With DD-r2SCAN, we obtain for a nearest-neighbor V(O)–V(O) pair in ZrHfO4 (space group Pc, #7) (ordered phase of the alloy, minimum-energy defect configuration at each q) (remark: not checked against measurements) a lowest principal value of the elastic dipole tensor for q = +2, E_F = E_VBM (positive = expansive) of -8.5 eV, an intermediate principal component of the defect elastic dipole in charge state +2, Fermi energy at the valence-band maximum, positive for a defect that expands the host of -2.3 eV and a largest principal value of the elastic dipole tensor in charge state +2 with the Fermi level at the VBM (positive for lattice expansion) of 0.9 eV. With r2SCAN on HSE06 geometries, we obtain for the point defect Re(Si) in diamond cubic Si (space group Fd-3m, #227) (charge 0, spin 1/2, about D2d symmetry, nucleus: Si with 4 Si at 2.35 to 2.37 Å, 3.86 Å from the atom with the most spin, mean of 4 alike) (remark: a mean over unlike nuclei or directions; the isotropic part lacks core polarization) a ²⁹Si isotropic hf coupling (A_xx + A_yy + A_zz)/3 of -7.56 MHz and an anisotropic ²⁹Si hyperfine constant b (A∥ = a + 2b) of -1.37 MHz. Calculations on the coherent twin interface on the (111) plane in CdS (space group F-43m, #216) (twinned by rotation, not reflection, boundary recurring every 34 Å) with DFT-r2SCAN (remark: not checked against measurements; a shift away from the gap comes only from the repetition) yield a calculated bandgap narrowing of -0.007 eV, a valence band maximum relative to that of the perfect crystal of 0.001 eV and a conduction band offset relative to the perfect crystal (positive upward) of 0.008 eV. Calculations on B3-type Al0.67Sc0.33N with B at 4.17% cation-site occupancy (relaxed lattice parameters and positions (zero stress), one Al30Sc16B2N48 SQS, no configurational averaging) with DFT-r2SCAN (remark: not checked against measurements) yield an a lattice parameter of 4.507 Å. Calculations on Hf0.5Zr0.5O2:Sc (6.25 cat%) in the monoclinic P21/c phase with compensating V_O on 1.56% of sites (ε_xx = ε_yy = -3% referred to the polar phase's (001) plane, this phase's own lowest-energy orientation, one SQS realization, Hf15Zr15Sc2O63) with r2SCAN+rVV10 (remark: not checked against measurements) yield a ΔE vs. polar Pca21 film of -28.6 meV per formula unit. Calculations on an O atom (neighbours Ga at 1.84 Å (which has 3 O), Zn at 2.00 Å (4 O), Zn at 2.04 Å (4 O), Zn at 2.22 Å (4 O); 2.8 Å from the defect) at an O vacancy (charge +1; the missing O was bonded to 1 Ga and 2 Zn; nearest metals Ga at 1.8 Å, Zn at 1.9 Å, Zn at 2.0 Å, Zn at 3.2 Å and Ga at 3.2 Å) in a-GaZnO (Ga:Zn = 1:5) with HSE06 on r2SCAN geometries (remark: a learned potential made the glass; this form is never the stable one in HSE06) yield a l = 0 component of the spin population in the atom's PAW augmentation sphere of 0.007 electrons and a p-projected spin density integrated over the atomic PAW sphere of 0.063 electrons. With HSE06 on r2SCAN geometries, we obtain for an O atom (bonded to 3 In and 1 Zn; 3.68 Å from the defect) at interstitial H (charge -1; as a hydroxyl; nearest metals Ga at 2.2 Å, In at 2.6 Å, In at 2.6 Å, Zn at 2.9 Å and In at 3.4 Å) in amorphous InGaZnO4 (cooled at 270 K/ps) (remark: such values missed their lab check; a learned potential made the glass; it may ionize in a larger cell; metals trap two of the electrons, and in HSE06 such forms are almost never as stable as charge +1; the sign means little, as η is near 1) a C_Q(¹⁷O) of -2.41 MHz. Calculations on an isolated pair of neutral B and Zr atoms (lowest electronic state found, head-on collision, by centre-of-mass energy) with scalar-relativistic Hartree-Fock (remark: not checked against measurements) yield a r_min at 1 eV of 1.662 Å, a r_min at 3 eV of 1.522 Å, a r_min at 10 eV of 1.280 Å, a r_min at 30 eV of 1.048 Å, a r_min at 100 eV of 0.803 Å and a r_min at 300 eV of 0.579 Å. Calculations on the reaction Mo(CH2CHCH2)Cp(CO)2* + O* → Mo(CH2CCH2)Cp(CO)2* + OH* on Mo(321) with rev-vdW-DF2 (remark: this method missed its lab check; the barrier may be far too high, as the path may not begin at the reactant's lowest pose; only an estimate, as no saddle converged) yield a barrier height from the separately adsorbed reactants of 1.81 eV. With CCSD(T)//ωB97X-D3(BJ), we obtain for dissociative ionization of gaseous AlBr by electron impact to form Al⁺ + Br + 2 e⁻ (remark: not checked against measurements) a thermochemical threshold at 0 K of 10.43 eV. With a collision-limit estimate on PBE0-D3(BJ), we obtain for the gas-phase reaction Te(NMe2) → Te + NMe2 (remark: not checked against measurements; spin-orbit coupling is treated only roughly) a log10 of the upper limit to the high-pressure-limit rate constant (s⁻¹) at 200 °C of -4.0, a log10 of the upper limit to the high-pressure-limit rate constant (s⁻¹) at 300 °C of -0.4 and a log10 of the upper limit to the high-pressure-limit rate constant (s⁻¹) at 400 °C of 2.1. Calculations on a single copper adatom at an A-type step, with its square microfacet, on Ru(0001) with RPBE (remark: the same calculation in r2SCAN+rVV10 missed its lab check on barriers) yield an upper-terrace surface diffusion activation energy, hop mechanism of 0.096 eV, a diffusion barrier for hopping along the lower step edge of 0.442 eV, an energy barrier for an adatom at the upper step edge to hop down to the lower terrace of 0.324 eV and a step-edge (Ehrlich–Schwoebel) barrier for interlayer hopping, descent saddle minus terrace saddle of 0.272 eV.